At the a mean-field microkinetic model on r2SCAN+rVV10//rev-vdW-DF2 (worse than guessing on published processes) level, the Rh(C2H4)2(acac)/H2O thermal ALD process for Rh on Rh(111) (doses: 10 Pa for 2 s then 100 Pa for 10 s, with 5 s purges, acac: acetylacetonate) (remark: this model missed its lab check; the model has no sink for the precursor's carbon, so any that stays limits growth; the slab's lower magnetic state isn't used; self-limited growth, with solid C favoured) shows a net Rh growth per cycle at 300 °C of 1.8 atoms/nm².

At the a mean-field microkinetic model on rev-vdW-DF2 (worse than guessing on published processes) level, thermal atomic layer deposition of RhSi from RhF6 and then Si2H6 on the silicon-terminated RhSi(011) surface (MnP structure, b < a < c) (doses: 10 Pa for 2 s then 100 Pa for 10 s, with 5 s purges) (remark: this model missed its lab check; some by-products' volatility is assumed; saturation is unsure, as dense layers rebuild the surface; self-limited growth; the amount may depend on the film's assumed reach) shows a net Rh growth per cycle at 200 °C of 10 atoms/nm², a net Si growth per cycle at 200 °C of 14 atoms/nm², a net Rh growth per cycle at 300 °C of 11 atoms/nm², a net Si growth per cycle at 300 °C of 15 atoms/nm², a net Rh growth per cycle at 400 °C of 11 atoms/nm² and a net Si growth per cycle at 400 °C of 15 atoms/nm².